First-principles data

optB88-vdW on rev-vdW-DF2 geometries run on bare Al(111), ordered monolayer of the sulfonic acid C12H26O3S (R-SO3H → RSO3* + ½ H2, R = dodecyl), 3.63 molecules per nm², 1 per cell (remark: not checked against measurements; noisy by about 0.05 eV) finished: surface work function prior to functionalisation = 4.23 eV